First-principles data

Crystal	Case	Theory	Remark	net growth per cycle (GPC) of Mo at 100 °C [atoms/nm²]
molybdenum thermal ALD on the Mo(110) surface by alternating MoOCl3 and (CH3)2NNH2 pulses	doses: 10 Pa for 2 s then 100 Pa for 10 s, with 5 s purges	a mean-field microkinetic model on optB88-vdW//rev-vdW-DF2 (worse than guessing on published processes)	this model missed its lab check; saturation is unsure, as dense layers rebuild the surface; no growth of Mo; that may be false, as this functional puts deposition too far uphill; the outcome rests on a by-product's vapour pressure, which is very unsure	0.00